First-principles data

1. L12 Ru₃Nb, Zn substitutional on Nb, on 1 of 8 sublattice sites: HSE06 hybrid DFT DOS near EF (about ±0.4 eV) 0.811 states/eV per atom